Calculations on Co3Pt2 in P-3m1 with rSCAN yield a DOS near EF (about ±0.2 eV) of 0.884 states/eV per atom, a spin polarization ratio near the Fermi energy of -41.27 % and a maximum site-projected spin moment of 2.012 Bohr magnetons.
With WC, we obtain for La2Pd4Pt2In in #12 a DOS near EF (about ±0.2 eV) of 0.411 states/eV per atom.
With optB88-vdW, we obtain for TaSe2 in Fmm2 (+2% biaxial strain in the (010) plane, other dimensions held) a DOS near EF (about ±0.2 eV) of 0.892 states/eV per atom, a mean Fermi velocity ⟨vF⟩ of 2.351 10⁵ m/s, an elastic strain energy of 11.55 meV/atom and a mean biaxial stress (tension positive) of 3.771 GPa.
Calculations on WIrO4 in #65 with PBEsol yield a DOS near EF (about ±0.2 eV) of 0.268 states/eV per atom.
Calculations on NbS2 in R-3m (+2.4% biaxial strain in the (0001) plane) with r²SCAN+D3(BJ) yield a DOS near EF (about ±0.2 eV) of 0.686 states/eV per atom, a mean Fermi velocity ⟨vF⟩ of 4.142 10⁵ m/s, an elastic strain energy of 13.34 meV/atom and a mean biaxial stress (tension positive) of 4.257 GPa.
Calculations on Mn4AgC2As in #187 with PBEsol+SOC (remark: doubtful) yield a DOS near EF (about ±0.2 eV) of 0.533 states/eV per atom.
With EV93, we obtain for PbCd4S5 in #139 a DOS near EF (about ±0.2 eV) of 0.052 states/eV per atom.
With r²SCAN, we obtain for BaRu2SiP in #107 (-1% uniaxial strain along [001]) a DOS near EF (about ±0.2 eV) of 0.404 states/eV per atom, an elastic strain energy of 0.342 meV/atom and a uniaxial tensile stress (negative in compression) of -0.621 GPa.
With LDA (VWN), we obtain for IrSnSe4 in #10 a DOS near EF (about ±0.2 eV) of 0.424 states/eV per atom.
Calculations on CoRuAs2 in #11 (on the lattice of CoRuP2) with r²SCAN yield a DOS near EF (about ±0.2 eV) of 0.302 states/eV per atom.
Calculations on MnPt2Sn in #225 with LDA yield a DOS near EF (about ±0.2 eV) of 0.557 states/eV per atom, a mean Fermi velocity ⟨vF⟩ of 5.942 10⁵ m/s, a spin polarization ratio near the Fermi energy of -28.86 % and a maximum site-projected spin moment of 3.519 Bohr magnetons.
With MS0, we obtain for ZrTaCoSi2 in I-4m2 a DOS near EF (about ±0.2 eV) of 0.470 states/eV per atom, a spin polarization ratio near the Fermi energy of 1.01 % and a maximum site-projected spin moment of 1.462 Bohr magnetons.
Calculations on HfAu2 in #139 (at 6 GPa) with r²SCAN+SOC yield a DOS near EF (about ±0.2 eV) of 0.457 states/eV per atom and a mean Fermi velocity ⟨vF⟩ of 3.068 10⁵ m/s.
Calculations on Ag4IrCu3 in C2/m with SG4 yield a DOS near EF (about ±0.2 eV) of 0.420 states/eV per atom.
Calculations on Ca5Pb4Al in P4/mmm (at 2 GPa) with BEEF-vdW yield a DOS near EF (about ±0.2 eV) of 0.387 states/eV per atom.
With rVV10+SOC, we obtain for Ca2LiGa3Al4 in #115 a DOS near EF (about ±0.2 eV) of 0.241 states/eV per atom.